Relaxed structures from a DFT study of an adatom of Pd on free-standing monolayer 1T-ZrS2

They can include metastable forms and reference structures, such as a clean host or a free molecule. Learned potentials proposed many of the starting structures, and made any amorphous part.

A slab (PdS72Zr36, charge +2), relaxed in HSE06:
109
Lattice="22.0655 0 0 -11.0328 19.1093 0 0 0 19" pbc="T T F"
S 1.831 1.062 7.672
S 5.517 1.082 7.707
S 9.194 1.081 7.704
S 12.871 1.083 7.705
S 16.556 1.063 7.67
S 20.228 1.061 7.707
S -0.002 4.241 7.669
S 18.39 4.241 7.67
S 3.72 4.271 7.684
S 7.356 4.258 7.742
S 11.033 4.258 7.742
S 14.669 4.271 7.685
S -1.839 7.422 7.683
S 1.858 7.422 7.704
S 5.527 7.426 7.741
S 12.862 7.426 7.743
S 16.531 7.422 7.706
S -3.681 10.611 7.679
S 0.003 10.611 7.678
S 3.694 10.607 7.703
S 7.366 10.611 7.742
S 11.023 10.611 7.743
S 14.694 10.607 7.705
S -5.523 13.801 7.68
S -1.839 13.801 7.673
S 1.846 13.801 7.678
S 5.534 13.79 7.705
S 9.195 13.753 7.686
S 12.854 13.791 7.708
S -7.364 16.991 7.686
S -3.681 16.992 7.679
S 0.003 16.992 7.678
S 3.686 16.991 7.683
S 7.36 16.99 7.67
S 11.029 16.992 7.673
S 9.195 7.432 7.764
Zr -1.839 3.239 9.046
Zr 1.938 3.243 9.024
Zr 16.451 3.242 9.027
Zr 9.194 15.811 9.027
Zr 7.309 19.082 9.047
Zr -3.684 6.402 9.12
Zr 0.007 6.401 9.117
Zr -5.512 9.569 9.115
Zr -1.838 9.566 9.107
Zr 1.834 9.569 9.114
Zr -7.34 12.736 9.116
Zr -3.673 12.743 9.107
Zr -0.005 12.743 9.106
Zr 3.663 12.737 9.114
Zr -9.17 15.903 9.123
Zr -5.507 15.919 9.109
Zr -1.839 15.919 9.106
Zr 1.829 15.919 9.106
Zr 5.493 15.903 9.119
Zr -10.986 19.082 9.051
Zr -7.324 19.1 9.121
Zr -3.667 19.098 9.116
Zr -0.01 19.098 9.115
Zr 3.647 19.099 9.119
Zr 5.559 3.179 9.185
Zr 9.194 3.189 9.161
Zr 12.83 3.179 9.185
Zr 3.694 6.409 9.184
Zr 7.363 6.374 9.2
Zr 11.026 6.374 9.201
Zr 14.695 6.409 9.186
Zr 9.194 9.547 9.202
Zr 5.52 9.553 9.16
Zr 12.869 9.553 9.162
Zr 7.329 12.707 9.185
Zr 11.059 12.706 9.187
S 3.642 2.131 10.541
S 14.747 2.129 10.541
S -1.838 5.279 10.538
S 1.826 5.274 10.541
S 16.562 5.274 10.542
S -0.005 8.488 10.55
S -5.509 11.682 10.549
S -1.838 11.677 10.54
S 1.832 11.682 10.548
S -3.678 14.863 10.541
S 0.001 14.863 10.539
S 3.679 14.87 10.55
S 7.378 14.891 10.542
S 11.009 14.89 10.544
S -1.838 18.04 10.549
S -9.221 18.064 10.542
S 5.542 18.063 10.538
S 7.357 2.102 10.59
S 11.031 2.101 10.59
S 0.059 2.161 10.615
S 18.332 2.156 10.608
S 5.505 5.302 10.607
S 9.194 5.294 10.619
S 12.883 5.302 10.608
S -3.671 8.489 10.551
S 3.659 8.506 10.589
S 7.343 8.5 10.619
S 11.045 8.5 10.62
S 14.729 8.506 10.591
S 5.496 11.687 10.59
S 9.194 11.691 10.608
S 12.892 11.687 10.591
S -7.355 14.87 10.553
S -5.523 18.045 10.552
S 1.846 18.045 10.55
S 9.19 17.979 10.613
Pd 20.236 1.059 11.331

A slab (PdS72Zr36, charge +1, net moment 1 μB), relaxed in HSE06:
109
Lattice="22.0655 0 0 -11.0328 19.1093 0 0 0 19" pbc="T T F"
S 14.693 4.251 7.641
S 12.863 7.427 7.638
S 16.554 7.426 7.645
S -3.666 10.616 7.645
S 11.022 10.614 7.641
S 14.712 10.616 7.628
S -5.509 13.807 7.642
S 9.188 13.788 7.646
S 12.868 13.805 7.643
S 1.81 1.046 7.696
S 16.585 1.04 7.72
S 5.509 1.068 7.676
S 9.196 1.06 7.663
S 12.887 1.056 7.681
S -0.033 4.227 7.708
S 3.678 4.248 7.669
S 7.34 4.243 7.672
S 11.029 4.241 7.656
S 18.415 4.234 7.683
S -1.833 7.422 7.674
S 1.838 7.421 7.687
S 5.503 7.423 7.677
S 9.18 7.427 7.658
S 0.004 10.617 7.665
S 3.676 10.619 7.672
S 7.347 10.621 7.664
S -1.828 13.805 7.658
S 1.846 13.811 7.676
S 5.521 13.817 7.689
S -7.358 16.993 7.664
S -3.672 16.987 7.658
S 0.014 16.985 7.672
S 3.697 16.996 7.705
S 7.355 17.031 7.725
S 11.035 17.012 7.675
S 20.213 1.059 7.774
Zr 1.895 3.216 9.048
Zr 16.493 3.223 9.038
Zr 9.2 15.855 9.04
Zr 14.699 0.004 9.138
Zr 5.541 3.175 9.134
Zr 9.194 3.187 9.089
Zr 12.847 3.185 9.109
Zr -3.691 6.39 9.099
Zr 0 6.382 9.119
Zr 3.682 6.395 9.14
Zr 7.357 6.371 9.108
Zr 11.027 6.374 9.084
Zr 14.7 6.394 9.086
Zr 9.195 9.549 9.089
Zr -5.515 9.565 9.062
Zr -1.84 9.56 9.092
Zr 1.833 9.564 9.099
Zr 5.518 9.553 9.097
Zr 12.869 9.553 9.057
Zr -7.344 12.735 9.06
Zr -3.672 12.742 9.079
Zr 0 12.743 9.101
Zr 3.671 12.741 9.103
Zr 7.342 12.719 9.12
Zr 11.051 12.718 9.091
Zr -9.179 15.903 9.09
Zr -5.51 15.92 9.084
Zr -1.835 15.921 9.096
Zr 1.841 15.926 9.117
Zr 5.514 15.916 9.143
Zr -11.013 19.077 9.146
Zr -7.341 19.103 9.107
Zr -3.672 19.099 9.089
Zr -0.003 19.104 9.095
Zr 18.378 -0.002 9.195
Zr 20.205 3.212 9.164
S 3.665 2.128 10.532
S 7.363 2.114 10.538
S 11.027 2.125 10.532
S 14.711 2.152 10.531
S 1.838 5.288 10.538
S 5.519 5.307 10.547
S 9.198 5.307 10.525
S 12.868 5.319 10.516
S 16.527 5.322 10.509
S -3.689 8.502 10.519
S -0.005 8.498 10.539
S 3.675 8.503 10.546
S 7.357 8.496 10.529
S 11.04 8.496 10.51
S 14.708 8.506 10.502
S -5.519 11.677 10.502
S -1.844 11.679 10.523
S 1.837 11.679 10.536
S 5.515 11.673 10.541
S 9.204 11.671 10.523
S 12.884 11.671 10.503
S 11.037 14.843 10.508
S -7.351 14.851 10.513
S -3.679 14.859 10.519
S -0.002 14.863 10.537
S 7.385 14.857 10.536
S -5.513 18.041 10.529
S -1.839 18.047 10.528
S 0.053 2.141 10.624
S 18.271 2.23 10.647
S -1.853 5.322 10.566
S 3.677 14.858 10.556
S 9.239 17.916 10.64
S -9.186 18.03 10.555
S 5.514 18.05 10.598
S 1.832 18.053 10.552
Pd 20.188 1.048 11.372

A slab (PdS72Zr36), relaxed in HSE06:
109
Lattice="22.0655 0 0 -11.0328 19.1093 0 0 0 19" pbc="T T F"
S 5.497 1.047 7.713
S 9.194 1.046 7.687
S 12.891 1.047 7.712
S 3.665 4.239 7.701
S 7.348 4.236 7.669
S 11.041 4.236 7.669
S 14.725 4.239 7.701
S -1.838 7.417 7.746
S 1.817 7.422 7.713
S 5.504 7.43 7.669
S 9.194 7.431 7.652
S 12.885 7.43 7.669
S 16.572 7.421 7.713
S -3.668 10.615 7.711
S -0.008 10.615 7.711
S 3.665 10.624 7.687
S 7.351 10.628 7.669
S 11.038 10.628 7.669
S 14.724 10.624 7.687
S -5.512 13.809 7.711
S -1.838 13.801 7.709
S 1.836 13.809 7.711
S 5.514 13.825 7.713
S 9.194 13.816 7.701
S 12.875 13.824 7.712
S -7.366 16.993 7.746
S -3.682 16.979 7.711
S 0.006 16.979 7.711
S 3.69 16.993 7.745
S 1.792 1.03 7.793
S 16.598 1.031 7.793
S -0.05 4.221 7.793
S 18.439 4.22 7.793
S 7.352 17.042 7.793
S 11.036 17.042 7.793
S 20.227 1.062 7.876
Zr 1.849 3.19 9.131
Zr 5.521 3.181 9.131
Zr 9.195 3.186 9.096
Zr 12.869 3.182 9.129
Zr 16.542 3.189 9.133
Zr 3.677 6.375 9.131
Zr 7.356 6.37 9.087
Zr 11.033 6.37 9.087
Zr 14.712 6.374 9.13
Zr -5.515 9.556 9.132
Zr 1.838 9.557 9.132
Zr 5.518 9.553 9.096
Zr 9.194 9.554 9.087
Zr 12.871 9.553 9.096
Zr -7.352 12.74 9.132
Zr -3.676 12.74 9.143
Zr -0.001 12.74 9.143
Zr 3.676 12.74 9.131
Zr 7.35 12.737 9.13
Zr 11.038 12.736 9.131
Zr -1.838 15.923 9.143
Zr 9.195 15.912 9.131
Zr -3.676 19.107 9.132
Zr 0 19.107 9.131
Zr 3.679 0.006 9.183
Zr 14.71 0.006 9.182
Zr 0.007 6.368 9.183
Zr 18.383 6.367 9.183
Zr -1.839 9.551 9.156
Zr -5.519 15.926 9.157
Zr 1.842 15.926 9.156
Zr 5.521 15.921 9.184
Zr 12.867 15.92 9.182
Zr 18.397 0.003 9.337
Zr 22.059 0.004 9.339
Zr 20.229 3.177 9.339
S 5.533 5.317 10.544
S 9.195 5.313 10.522
S 12.857 5.317 10.543
S 7.36 8.49 10.522
S 11.029 8.49 10.522
S 9.194 11.66 10.543
S 3.709 2.141 10.586
S 7.368 2.131 10.551
S 11.021 2.131 10.55
S 14.68 2.14 10.585
S 1.869 5.326 10.586
S 16.52 5.326 10.586
S -3.687 8.509 10.59
S 0.01 8.509 10.591
S 3.691 8.501 10.551
S 14.698 8.5 10.551
S -5.519 11.676 10.569
S -1.838 11.683 10.58
S 1.843 11.676 10.569
S 5.517 11.663 10.551
S 12.872 11.663 10.551
S -7.346 14.846 10.59
S 3.669 14.846 10.59
S 7.355 14.828 10.585
S 11.034 14.828 10.585
S -3.673 14.86 10.58
S -0.004 14.86 10.58
S -5.497 18.048 10.591
S 1.82 18.048 10.59
S -1.838 18.052 10.569
S 0.137 2.202 10.73
S 18.253 2.201 10.732
S -1.839 5.351 10.666
S 9.194 17.889 10.73
S -9.157 18.026 10.666
S 5.479 18.026 10.665
Pd 20.23 1.06 11.348

A slab (PdS72Zr36, charge -1, net moment 1 μB), relaxed in r2SCAN+rVV10:
109
Lattice="22.0701 0 0 -11.035 19.1132 0 0 0 19" pbc="T T F"
S 5.502 1.048 7.738
S 9.197 1.048 7.723
S 12.891 1.048 7.738
S 3.666 4.24 7.734
S 7.352 4.238 7.704
S 11.041 4.238 7.704
S 14.727 4.24 7.734
S 1.819 7.426 7.738
S 5.507 7.433 7.704
S 9.196 7.433 7.682
S 12.886 7.433 7.704
S 16.573 7.426 7.738
S -3.671 10.618 7.744
S -0.006 10.618 7.744
S 3.667 10.625 7.723
S 7.352 10.628 7.704
S 11.041 10.628 7.704
S 14.726 10.625 7.722
S -5.514 13.81 7.744
S -1.839 13.804 7.737
S 1.837 13.811 7.744
S 5.514 13.825 7.738
S 9.196 13.819 7.734
S 12.879 13.825 7.738
S -3.682 16.984 7.744
S 0.005 16.984 7.744
S 1.802 1.037 7.812
S 16.59 1.037 7.812
S -0.04 4.228 7.812
S 18.433 4.228 7.812
S -1.839 7.421 7.775
S -7.366 16.995 7.775
S 3.689 16.995 7.776
S 7.354 17.035 7.813
S 11.039 17.035 7.812
S 20.231 1.062 7.873
Zr 9.197 3.188 9.142
Zr 7.357 6.371 9.131
Zr 11.036 6.371 9.131
Zr 5.52 9.555 9.142
Zr 9.196 9.557 9.131
Zr 12.873 9.555 9.142
Zr 3.683 0.006 9.222
Zr 7.358 0.002 9.177
Zr 11.035 0.002 9.177
Zr 14.71 0.005 9.221
Zr 1.842 3.187 9.182
Zr 5.519 3.185 9.17
Zr 12.875 3.185 9.17
Zr 16.551 3.186 9.183
Zr 0.008 6.372 9.222
Zr 3.679 6.372 9.17
Zr 14.715 6.371 9.17
Zr 18.386 6.372 9.221
Zr -5.519 9.556 9.177
Zr -1.839 9.554 9.194
Zr 1.842 9.557 9.177
Zr -7.357 12.741 9.177
Zr -3.678 12.742 9.184
Zr 0.001 12.742 9.184
Zr 3.68 12.741 9.177
Zr 7.356 12.742 9.17
Zr 11.037 12.741 9.17
Zr -5.519 15.929 9.194
Zr -1.839 15.928 9.184
Zr 1.84 15.928 9.195
Zr 5.52 15.922 9.221
Zr 9.196 15.923 9.182
Zr 12.872 15.922 9.22
Zr 0.002 -0.001 9.341
Zr 18.391 -0.001 9.34
Zr -1.839 3.188 9.34
S 3.71 2.137 10.635
S 7.369 2.132 10.603
S 11.023 2.132 10.603
S 14.683 2.137 10.635
S 1.866 5.329 10.635
S 5.532 5.317 10.603
S 9.196 5.314 10.576
S 12.86 5.317 10.603
S 16.526 5.329 10.635
S -3.685 8.51 10.639
S 0.008 8.51 10.639
S 3.692 8.501 10.603
S 7.362 8.492 10.576
S 11.031 8.492 10.576
S 14.701 8.501 10.603
S -5.52 11.679 10.626
S -1.839 11.684 10.629
S 1.842 11.678 10.626
S 5.519 11.666 10.603
S 9.196 11.664 10.603
S 12.874 11.666 10.603
S 7.354 14.833 10.635
S 11.039 14.833 10.635
S -7.346 14.852 10.639
S -3.674 14.864 10.629
S -0.003 14.864 10.629
S 3.669 14.852 10.64
S -5.5 18.05 10.639
S 1.823 18.05 10.64
S -1.839 18.054 10.626
S -1.839 5.343 10.711
S -9.166 18.034 10.711
S 5.488 18.034 10.712
S 0.139 2.204 10.773
S 18.254 2.203 10.773
S 9.196 17.892 10.773
Pd 20.23 1.063 11.318

A slab (PdS72Zr36, charge -2), relaxed in r2SCAN+rVV10:
109
Lattice="22.0701 0 0 -11.035 19.1132 0 0 0 19" pbc="T T F"
S 5.501 1.046 7.745
S 9.197 1.048 7.737
S 12.891 1.046 7.748
S 3.662 4.238 7.749
S 7.352 4.236 7.715
S 11.041 4.235 7.715
S 1.817 7.426 7.746
S 5.505 7.434 7.715
S 9.195 7.432 7.684
S 12.886 7.433 7.715
S 16.574 7.425 7.746
S 3.667 10.626 7.737
S 7.349 10.629 7.715
S 11.041 10.628 7.714
S 14.725 10.625 7.734
S -1.838 13.804 7.746
S 5.512 13.826 7.747
S 9.195 13.823 7.75
S 12.879 13.826 7.745
S 1.803 1.039 7.831
S 16.588 1.038 7.833
S -0.038 4.227 7.831
S 14.73 4.237 7.751
S 18.43 4.226 7.831
S -1.839 7.421 7.792
S -3.671 10.617 7.757
S -0.007 10.617 7.757
S -5.514 13.811 7.756
S 1.837 13.811 7.759
S -7.367 16.995 7.791
S -3.682 16.984 7.757
S 0.006 16.984 7.759
S 3.689 16.995 7.794
S 7.355 17.033 7.833
S 11.036 17.033 7.83
S 20.23 1.061 7.889
Zr 7.356 6.371 9.142
Zr 11.036 6.37 9.141
Zr 9.196 9.557 9.141
Zr 3.683 0.007 9.239
Zr 7.357 0.003 9.193
Zr 11.035 0.003 9.195
Zr 14.709 0.004 9.242
Zr 1.837 3.184 9.209
Zr 5.516 3.186 9.183
Zr 9.196 3.188 9.156
Zr 12.876 3.185 9.186
Zr 16.553 3.184 9.212
Zr 0.008 6.372 9.24
Zr 3.678 6.369 9.183
Zr 14.715 6.368 9.184
Zr 18.386 6.371 9.24
Zr -1.84 9.554 9.208
Zr 1.842 9.555 9.194
Zr 5.52 9.555 9.155
Zr 12.871 9.554 9.154
Zr 16.549 9.554 9.192
Zr -3.679 12.741 9.198
Zr 0.001 12.741 9.199
Zr 3.681 12.741 9.195
Zr 7.356 12.743 9.185
Zr 11.034 12.743 9.183
Zr 14.71 12.74 9.191
Zr -5.52 15.928 9.207
Zr -1.84 15.929 9.199
Zr 1.839 15.928 9.212
Zr 5.519 15.922 9.241
Zr 9.195 15.927 9.211
Zr 12.872 15.922 9.238
Zr -1.84 3.19 9.36
Zr -11.031 19.11 9.36
Zr 7.351 19.11 9.361
S 7.369 2.133 10.62
S 11.02 2.132 10.621
S 5.532 5.317 10.624
S 9.195 5.314 10.589
S 12.858 5.318 10.624
S 3.693 8.501 10.621
S 7.361 8.491 10.589
S 11.03 8.492 10.589
S 14.698 8.502 10.618
S -5.521 11.678 10.647
S -1.84 11.683 10.645
S 1.841 11.678 10.65
S 5.518 11.663 10.621
S 9.196 11.662 10.623
S 12.872 11.663 10.617
S -3.676 14.863 10.645
S -0.005 14.863 10.648
S -1.841 18.053 10.65
S 3.711 2.135 10.655
S 14.679 2.136 10.658
S -1.84 5.345 10.74
S 1.866 5.331 10.655
S 16.525 5.332 10.656
S -3.686 8.512 10.657
S 0.005 8.511 10.657
S 7.351 14.83 10.657
S 11.041 14.83 10.655
S -7.346 14.851 10.656
S 3.666 14.851 10.659
S -9.165 18.032 10.739
S -5.501 18.047 10.656
S 1.82 18.047 10.66
S 5.486 18.032 10.744
S 0.143 2.205 10.803
S 18.249 2.205 10.803
S 9.196 17.886 10.802
Pd 20.229 1.061 11.316

A slab (PdS72Zr36, charge -2, net moment 2 μB), relaxed in r2SCAN+rVV10:
109
Lattice="22.0701 0 0 -11.035 19.1132 0 0 0 19" pbc="T T F"
S 5.503 1.048 7.741
S 9.196 1.049 7.726
S 12.892 1.048 7.74
S 3.666 4.241 7.736
S 7.353 4.24 7.705
S 11.041 4.24 7.706
S 14.727 4.241 7.732
S 1.821 7.426 7.743
S 5.508 7.433 7.711
S 9.197 7.433 7.69
S 12.885 7.433 7.71
S 16.574 7.425 7.742
S -3.67 10.618 7.74
S -0.005 10.619 7.744
S 3.668 10.626 7.723
S 7.352 10.628 7.709
S 11.041 10.628 7.706
S 14.725 10.626 7.724
S -5.514 13.81 7.748
S -1.837 13.803 7.742
S 1.838 13.809 7.748
S 5.515 13.823 7.744
S 9.196 13.82 7.741
S 12.879 13.823 7.742
S -3.681 16.985 7.743
S 0.005 16.984 7.74
S 1.802 1.04 7.816
S 16.59 1.04 7.814
S -0.037 4.23 7.81
S 18.43 4.23 7.811
S -1.839 7.421 7.779
S -7.364 16.996 7.772
S 3.689 16.996 7.775
S 7.355 17.033 7.811
S 11.037 17.034 7.814
S 20.233 1.061 7.874
Zr 9.198 3.187 9.149
Zr 7.357 6.371 9.141
Zr 11.036 6.372 9.141
Zr 9.197 9.558 9.141
Zr 12.876 9.555 9.15
Zr 3.684 0.006 9.224
Zr 7.358 0.002 9.182
Zr 11.035 0.001 9.181
Zr 14.708 0.007 9.225
Zr 1.844 3.189 9.191
Zr 5.52 3.187 9.175
Zr 12.874 3.186 9.174
Zr 16.549 3.189 9.192
Zr 0.006 6.375 9.226
Zr 3.678 6.375 9.177
Zr 14.715 6.373 9.176
Zr 18.385 6.374 9.226
Zr -5.516 9.558 9.182
Zr -1.839 9.556 9.199
Zr 1.838 9.559 9.183
Zr 5.517 9.557 9.15
Zr -7.355 12.743 9.183
Zr -3.677 12.743 9.19
Zr -0.001 12.743 9.191
Zr 3.677 12.744 9.184
Zr 7.354 12.743 9.178
Zr 11.038 12.741 9.177
Zr -9.195 15.923 9.223
Zr -5.516 15.928 9.2
Zr -1.838 15.929 9.189
Zr 1.839 15.93 9.199
Zr 5.517 15.925 9.224
Zr 9.196 15.924 9.191
Zr 0.004 0.001 9.342
Zr 18.387 0.003 9.339
Zr -1.84 3.192 9.338
S 3.71 2.137 10.646
S 7.368 2.133 10.614
S 11.023 2.133 10.616
S 14.68 2.138 10.645
S 1.865 5.333 10.643
S 5.531 5.319 10.61
S 9.196 5.316 10.586
S 12.86 5.319 10.61
S 16.525 5.334 10.644
S 3.691 8.503 10.615
S 7.36 8.495 10.591
S 11.031 8.494 10.589
S 14.701 8.504 10.617
S -5.521 11.682 10.632
S -1.839 11.688 10.637
S 1.841 11.682 10.634
S 5.518 11.669 10.613
S 9.196 11.667 10.611
S 12.873 11.669 10.612
S 7.351 14.836 10.644
S 11.041 14.836 10.645
S -7.347 14.854 10.649
S -3.675 14.866 10.643
S -0.004 14.866 10.641
S -5.501 18.053 10.645
S -1.84 18.058 10.631
S 1.822 18.054 10.645
S -1.84 5.344 10.716
S -3.686 8.512 10.65
S 0.006 8.513 10.654
S 3.668 14.855 10.653
S -9.166 18.037 10.715
S 5.487 18.038 10.715
S 0.14 2.207 10.782
S 18.25 2.208 10.786
S 9.196 17.894 10.779
Pd 20.228 1.067 11.31

A slab (PdS72Zr36, charge +2, net moment 2 μB), relaxed in HSE06:
109
Lattice="22.0655 0 0 -11.0328 19.1093 0 0 0 19" pbc="T T F"
S 1.865 1.096 7.533
S 16.518 1.096 7.534
S 20.225 1.061 7.491
S 0.043 4.253 7.534
S 18.342 4.254 7.534
S 7.37 16.943 7.534
S 11.016 16.943 7.534
S 5.53 1.097 7.619
S 9.193 1.091 7.63
S 12.855 1.096 7.62
S 3.73 4.277 7.619
S 14.656 4.276 7.62
S -1.84 7.431 7.572
S 1.876 7.426 7.619
S 16.51 7.426 7.619
S -3.688 10.611 7.587
S 0.008 10.611 7.588
S 3.703 10.601 7.63
S 14.683 10.601 7.629
S 9.192 13.74 7.62
S -5.526 13.795 7.587
S -1.84 13.801 7.582
S 1.847 13.795 7.588
S 5.538 13.77 7.62
S 12.847 13.77 7.619
S -7.356 16.985 7.572
S -3.678 16.996 7.587
S -0.001 16.996 7.588
S 3.676 16.985 7.573
S 7.357 4.266 7.687
S 11.029 4.265 7.687
S 5.534 7.424 7.688
S 9.193 7.431 7.72
S 12.852 7.423 7.687
S 7.369 10.604 7.688
S 11.016 10.603 7.687
Zr -1.841 3.246 8.822
Zr -10.981 19.078 8.823
Zr 7.3 19.078 8.821
Zr 1.949 3.249 8.947
Zr 9.193 15.796 8.95
Zr 16.437 3.249 8.951
Zr -3.684 6.401 9.003
Zr 0.004 6.402 9.002
Zr -5.512 9.569 9.03
Zr -1.84 9.566 9.009
Zr 1.833 9.569 9.031
Zr -7.341 12.736 9.03
Zr -3.674 12.742 9.016
Zr -0.006 12.742 9.015
Zr 3.661 12.736 9.032
Zr -9.17 15.903 9.003
Zr -5.507 15.918 9.008
Zr -1.84 15.918 9.015
Zr 1.827 15.918 9.009
Zr 5.49 15.903 9.004
Zr -7.325 19.098 9.002
Zr -3.668 19.097 9.031
Zr -0.011 19.097 9.032
Zr 3.646 19.097 9.004
Zr 5.562 3.178 9.121
Zr 9.193 3.187 9.103
Zr 12.824 3.178 9.121
Zr 3.694 6.413 9.121
Zr 14.691 6.413 9.121
Zr 5.518 9.553 9.103
Zr 12.868 9.553 9.101
Zr 7.325 12.702 9.122
Zr 11.06 12.702 9.121
Zr 7.362 6.374 9.157
Zr 11.024 6.374 9.157
Zr 9.193 9.545 9.157
S -0.036 2.103 10.409
S 18.422 2.102 10.409
S -1.84 5.25 10.382
S -1.84 11.674 10.446
S -3.682 14.864 10.446
S 0.002 14.864 10.446
S -9.244 18.076 10.382
S 5.565 18.076 10.383
S 9.192 18.088 10.409
S 3.63 2.115 10.452
S 7.355 2.091 10.523
S 11.031 2.091 10.523
S 14.755 2.115 10.454
S 1.808 5.272 10.453
S 16.577 5.272 10.454
S -3.667 8.48 10.451
S -0.013 8.479 10.451
S 3.649 8.509 10.523
S 14.736 8.509 10.522
S -5.508 11.683 10.462
S 1.827 11.683 10.463
S 5.488 11.693 10.524
S 12.898 11.693 10.522
S -7.362 14.879 10.45
S 3.682 14.879 10.452
S 7.37 14.906 10.454
S 11.016 14.905 10.454
S -5.535 18.044 10.45
S -1.84 18.035 10.463
S 1.855 18.043 10.452
S 5.497 5.297 10.551
S 9.193 5.288 10.571
S 12.889 5.297 10.55
S 7.337 8.502 10.571
S 11.049 8.503 10.57
S 9.193 11.698 10.551
Pd 20.228 1.062 11.509

A slab (PdS72Zr36, charge +1, net moment 1 μB), relaxed in HSE06:
109
Lattice="22.0655 0 0 -11.0328 19.1093 0 0 0 19" pbc="T T F"
S 9.196 1.061 7.637
S 11.028 4.251 7.639
S 14.693 4.258 7.631
S 12.867 7.435 7.641
S 14.713 10.615 7.641
S -5.509 13.799 7.643
S -3.673 16.98 7.64
S 1.82 1.049 7.675
S 16.582 1.04 7.697
S 5.513 1.067 7.653
S 12.884 1.057 7.653
S -0.036 4.222 7.725
S 18.424 4.23 7.701
S 3.68 4.252 7.661
S 7.344 4.252 7.654
S -1.832 7.413 7.692
S 1.834 7.417 7.694
S 5.504 7.429 7.675
S 9.183 7.439 7.657
S 16.561 7.423 7.659
S -3.665 10.608 7.656
S 0.002 10.608 7.671
S 3.677 10.616 7.676
S 7.352 10.629 7.676
S 11.024 10.624 7.657
S -1.829 13.794 7.652
S 1.846 13.801 7.668
S 5.527 13.812 7.691
S 9.191 13.797 7.661
S 12.866 13.802 7.655
S -7.357 16.987 7.655
S 0.013 16.978 7.651
S 3.696 16.989 7.686
S 7.359 17.03 7.721
S 11.035 17.01 7.676
S 20.214 1.071 7.772
Zr 1.9 3.212 9.047
Zr 16.489 3.219 9.03
Zr 9.201 15.859 9.046
Zr 14.692 0.004 9.112
Zr 5.544 3.175 9.111
Zr 9.195 3.187 9.066
Zr 12.846 3.184 9.086
Zr 0.004 6.376 9.136
Zr 3.686 6.391 9.137
Zr 7.36 6.371 9.1
Zr 11.027 6.373 9.078
Zr 14.699 6.392 9.089
Zr 18.376 6.383 9.118
Zr -5.513 9.561 9.075
Zr -1.838 9.554 9.105
Zr 1.834 9.56 9.104
Zr 5.519 9.553 9.102
Zr 9.195 9.551 9.101
Zr 12.87 9.553 9.07
Zr -7.341 12.736 9.069
Zr -3.67 12.738 9.082
Zr 0 12.739 9.098
Zr 3.671 12.741 9.102
Zr 7.34 12.722 9.136
Zr 11.055 12.721 9.113
Zr -9.176 15.908 9.092
Zr -5.507 15.919 9.074
Zr -1.834 15.919 9.079
Zr 1.84 15.924 9.1
Zr 5.513 15.919 9.131
Zr -10.998 19.092 9.125
Zr -7.331 19.102 9.091
Zr -3.667 19.1 9.065
Zr -0.004 19.103 9.069
Zr 18.365 0.006 9.185
Zr 20.212 3.201 9.189
S 3.685 2.123 10.517
S 7.369 2.112 10.515
S 11.025 2.121 10.508
S 14.695 2.144 10.511
S 1.849 5.281 10.543
S 5.525 5.301 10.537
S 9.199 5.302 10.514
S 12.864 5.311 10.509
S 16.522 5.308 10.514
S -3.688 8.499 10.535
S 3.678 8.499 10.549
S 7.357 8.492 10.532
S 11.04 8.492 10.516
S 14.708 8.5 10.512
S -5.516 11.678 10.51
S -1.841 11.68 10.528
S 1.838 11.679 10.536
S 5.511 11.676 10.548
S 9.203 11.675 10.538
S 12.887 11.673 10.518
S -7.345 14.857 10.514
S -3.675 14.862 10.511
S -0.002 14.865 10.525
S 3.674 14.863 10.546
S 7.382 14.87 10.541
S 11.036 14.859 10.518
S -9.178 18.039 10.543
S -5.505 18.043 10.512
S -1.838 18.048 10.506
S 1.828 18.053 10.529
S 0.099 2.128 10.63
S 18.237 2.207 10.648
S -1.849 5.315 10.587
S 0 8.496 10.551
S 9.236 17.966 10.627
S 5.503 18.053 10.581
Pd 20.198 1.081 11.369
